Computed values

| Compound | Symmetry | System | Theory | Remark | Result | experimental value |
|---|---|---|---|---|---|---|
| ScZr₂B₄C | R3̄m | - | r2SCAN | - | resistivity ρ at 300 K 17.0 micro-ohm cm | - |
| YbMg₅Pd intermetallic | Cmcm | - | r2SCAN | - | cell volume per atom 22.3 Å3/atom | - |
| BN | Amm2 | - | r2SCAN | - | r2SCAN full-QHA average linear CTE at 300 K 0.6 ppm/K; absolute ratio of negative- to positive-Grüneisen mode contributions to thermal expansion at 300 K, calculated with r²SCAN 47 % | BN (phase not stated): linear thermal expansion coefficient = 0.59 10⁻⁶/K (ceramic, 298 to 623 K, hot-pressed, parallel orientation) |
| Zn(OH)₂·H₂O (011) surface | P1 | - | r2SCAN | - | surface energy per unit area 0.38 J/m2 | - |
| ordered Mg₀.₅Zn₀.₅P₂ | P4₁ | - | HSEsol | - | theoretical smallest direct gap 2.18 eV; crystal density 2.82 g/cc; energy above the convex hull of competing phases 50 meV per atom | - |
| ordered Sn₀.₂₅Ge₀.₅Si₀.₂₅ | I4̄2d | - | HSE06 | - | maximum directional lattice thermal conductivity κ_lat at T = 300 K (BTE with HSE06 force constants) 31.46 W m⁻¹ K⁻¹ | - |
| tin telluride (Sn₅Te₆) | R3̄m | - | r2SCAN | - | formation energy per atom -0.25 eV atom⁻¹ | - |
| potassium molybdenum oxide (K₃MoO₄) | Pnma | - | r²SCAN+U | - | cell volume per atom 18.5 Å3/atom | - |
| FeInGa2 | P21/c | temperature: 300, bands: hse06, carriers: holes, doping: 19 | strained cells' levels (r²SCAN, without spin-orbit coupling) | - | deformation potential E_def of the valence band 0.7 eV | - |
| tantalum osmium iridium silicide (Ta₂OsIrSi₂) | Pmc2₁ | - | r2SCAN | - | cell volume per atom 14.7 Å3/atom | - |
| Na₆O(PO₄)Cl | F4̄3m | - | r²SCAN+rVV10 | - | cell volume per atom 15.5 Å3/atom | - |
| strontium beryllium iodide (SrBeI₄) | I4₁/a | - | r²SCAN+rVV10 | - | crystal density 4.72 g/cc; energy above the convex hull of competing phases 57 meV per atom; cohesion energy 3.16 eV atom⁻¹ | - |
| vanadium telluride (VTe₄) | P4/mcc | - | r²SCAN+rVV10 | - | net spin moment 0.00 μ_B/atom | - |
| Cu₂AsPS₂ (21̄1̄4) surface | P3₁ | - | r2SCAN | may be polar | surface energy per unit area 0.54 J/m2 | - |
| vanadium molybdenum nitride (V₃MoN₄) | P4̄m2 | (100) surface | r2SCAN | - | surface energy per unit area 1.36 J/m2 | - |
| cesium magnesium aluminum telluride (CsMg₆Al₅Te₁₄) | P1 | - | HSE06 | - | theoretical smallest direct gap 3.03 eV | - |